Simulation summary

HSE06 predicts that C20H12FeN8Pd(001) (P-1) (top layer C2N2, then FePd, from the bulk band edges) has a VBM depth below vacuum of 6.52 eV.